Within DFT-r2SCAN, Ti5As3N (space group P63/mcm) is found to have a mean net atomic charge of Ti from Bader analysis of 1.33 e, a mean net atomic charge of As from Bader analysis of -1.63 e and a mean net atomic charge of N from Bader analysis of -1.75 e.